A vacancy–lanthanum defect pair (VO–LaHf) in m-hafnium(IV) oxide (in its lowest form at each charge) was studied in HSE06 (remark: the supercell may bias an open shell's anisotropy; not checked against measurements), where its ΔEf (q = 0) at a hydrostatic volume change ΔV/V0 = -1.5% equals 147 meV, its ΔEf (q = 0) at a hydrostatic volume change ΔV/V0 = +1.5% equals -161 meV, its formation energy at -2% (001) biaxial strain relative to the unstrained crystal, q = 0 equals 281 meV, its formation energy at +2% (001) biaxial strain relative to the unstrained crystal, q = 0 equals -323 meV, its formation energy relative to the unstrained crystal at -1% strain under [100] uniaxial stress, defect charge 0 equals 39 meV and its formation energy relative to the unstrained crystal at +1% strain under [100] uniaxial stress, defect charge 0 equals -49 meV.